At the r²SCAN level, the Oᵢ–Nᵢ center in diamond cubic elemental silicon in Fd3̄m (total spin moment of 0 μB in the +1 charge state and 1 μB in the 0 charge state) (remark: one charge is never the lowest (negative U); one vibration describes it poorly; from an extrapolated curve; such values missed their lab check) shows a HR factor, q = 0, starting at the q = +1 geometry of 12.